r²SCAN+rVV10 run on one Ru adatom on 0.25 ML N/Cu(111) (remark: this method missed its lab check on metal adatoms; the adatom is metastable, as it's lower once it enters or rearranges the surface; the added element's arrangement is assumed) finished: E_ad, free-atom reference (negative for exothermic adsorption) = -6.946 eV
RPBE run on single Co adatom on a single pseudomorphic layer of Al on Ru(0001) (remark: the same calculation in r2SCAN+rVV10 missed its lab check on metal adatoms; functionals disagree on its spin; the added element's arrangement is assumed) finished: E_ad, free-atom reference (negative for exothermic adsorption) = -3.254 eV
r²SCAN+rVV10 run on a single Ru adatom on W(110) with Pb in a quarter of its top layer (remark: this method missed its lab check on metal adatoms; the adatom is metastable, as it's lower once it enters or rearranges the surface; the added element's arrangement is assumed) finished: E_ad, free-atom reference (negative for exothermic adsorption) = -5.617 eV